Simulation summary

Ca2RhCuGa (Imm2), pressure: 0.5 GPa / PET-OMat-S (machine-learned potential) / volume: 20.7 A^3/atom